First-principles data

Within HSE06, Mo on Hf's site in monoclinic HfO2 in P21/c (charge -1, spin 3/2, about C1 symmetry, nucleus: Hf with 7 O at 2.05 to 2.26 Å, 3.38 Å from the atom with the most spin) (remark: hardly checked against measurements for such a metal; the isotropic part lacks core polarization) is found to have a smallest-magnitude principal value of the ¹⁷⁷Hf hyperfine tensor of 3.84 MHz, a ¹⁷⁷Hf principal hyperfine coupling constant (middle by magnitude) of 4.13 MHz and a ¹⁷⁷Hf principal hyperfine coupling constant (largest in magnitude) of 4.35 MHz.
The ($\mathrm{F_{O}}$ + $\mathrm{Vac_{O}}$) complex in monoclinic ordered Hf$_{0.5}$Zr$_{0.5}$O$_{2}$ in Pc, No. 7 (polar orthorhombic phase, Hf and Zr in alternate (001) planes, charge 0, spin 1/2, on the O site with 2 Hf and 1 Zr at a mean 2.11 Å and the O site with 2 Hf and 2 Zr at a mean 2.19 Å, about C1 symmetry, nucleus: Hf with 5 O at 2.09 to 2.22 Å and 1 F at 2.19 Å, 3.21 Å from the atom with the most spin) was studied in HSE06 (remark: hardly checked against measurements for such a metal; the orbital term is left out, and may be large; the isotropic part lacks core polarization), where its smallest-magnitude principal value of the ¹⁷⁷Hf hyperfine tensor equals -11.2 MHz, its ¹⁷⁷Hf principal hyperfine coupling constant (middle by magnitude) equals -24.6 MHz and its ¹⁷⁷Hf principal hyperfine coupling constant (largest in magnitude) equals -30.5 MHz.